Simulation summary

Crystal, Symmetry, Theory, Remark, Alloy formation enthalpy from the R-3m parent compounds As3Se2 and As3S2 [meV per atom]
As9Se4S2, P-1, MACE-MPA-0 (machine-learned potential), doubtful: it includes the strain energy of another functional's geometry, -5.214